## monoclinic Ge₂BiSb₃Te₈ (Pm)
r²SCAN results
minimum distance from Te to its nearest neighbors: 2.722 Å
largest Te–ligand distance in the first coordination shell: 3.911 Å

## monoclinic Cd₃SSeTe (Cm)
GGA-PBE results
minimum distance from Te to its nearest neighbors: 2.788 Å
largest Te–ligand distance in the first coordination shell: 2.868 Å

## monoclinic Zn₂SeTe (P2)
GGA-PBEsol results
minimum distance from Te to its nearest neighbors: 2.616 Å
largest Te–ligand distance in the first coordination shell: 2.673 Å

## Mg2Cd3HgTe6 (Cm)
GGA-PBE results
minimum distance from Te to its nearest neighbors: 2.819 Å
largest Te–ligand distance in the first coordination shell: 2.886 Å

## monoclinic Cd₂AsPTe₆ (Cm)
PBE+D3(BJ) results
minimum distance from Te to its nearest neighbors: 2.454 Å
largest Te–ligand distance in the first coordination shell: 2.578 Å

## Sn2STe (Cm)
GGA-PBEsol results
minimum distance from Te to its nearest neighbors: 3.110 Å
largest Te–ligand distance in the first coordination shell: 3.126 Å

## Te2As2S (C2/m)
PBE+D3(BJ) results
minimum distance from Te to its nearest neighbors: 2.707 Å
largest Te–ligand distance in the first coordination shell: 3.017 Å